{"compound": "platinum digermanide (PtGe2)", "space_group": "Fm-3m, No. 225", "method": "optB88-vdW", "heat of formation [eV/atom]": -0.23}
{"compound": "Ga3Bi", "space_group": "P63/mmc, No. 194", "method": "GGA-PBEsol", "electronic density of states near the Fermi level (within about 0.4 eV) [states/eV per atom]": 0.357}
{"compound": "In4Ga2P5As", "space_group": "Pm, No. 6", "system": "neutral gallium antisite on the indium site (site 2 of 4), 24-atom supercell", "method": "vdW-DF-cx", "calculated largest spacing between adjacent energy levels near the Fermi level [eV]": 0.490, "calculated energy gap between occupied and unoccupied states [eV]": 0.490}
{"compound": "hexagonal titanium diboride", "system": "lead incorporated on the titanium sublattice, on 1 of 8 sublattice sites", "method": "GGA-PBEsol", "substitutional energy [eV]": 9.84}